Crystal & Symmetry & Method & Result \\
\hline
Bi2OsTi3Hf3 & #189 & r²SCAN & density 11.63 g/cm³; energy above competing phases 46 meV/atom; cohesive energy 5.38 eV/atom; states at Fermi level 0.58 per eV per atom \\
Cd2(C4H3O2N2)2(C2O4)·2H2O & P21/c & r²SCAN+rVV10 & density 2.70 g/cm³; energy above competing phases 128 meV/atom; cohesive energy 4.90 eV/atom \\
Li6NaCsSi8O20 & #6 & r²SCAN+rVV10 & density 2.57 g/cm³; energy above competing phases 30 meV/atom; cohesive energy 5.79 eV/atom \\
ScPt5Bi2 & I4/mmm & GGA-PBEsol & density 14.64 g/cm³; energy above competing phases 22 meV/atom; states at Fermi level 0.41 per eV per atom \\
Zr2InAsS2 & #164 & r²SCAN & density 5.20 g/cm³; energy above competing phases 118 meV/atom; cohesive energy 5.02 eV/atom; states at Fermi level 0.49 per eV per atom \\
Lu2Se3 (lutetium(III) selenide) & #206 & r²SCAN & density 7.14 g/cm³; energy above competing phases 37 meV/atom; cohesive energy 5.31 eV/atom \\
ordered Ga0.5Al0.5Sb & #122 & r²SCAN+rVV10 & density 4.90 g/cm³; energy above competing phases 3 meV/atom; cohesive energy 3.31 eV/atom \\
TaHf9TlO21 & #2 & r²SCAN & density 9.95 g/cm³; energy above competing phases 37 meV/atom; cohesive energy 7.53 eV/atom \\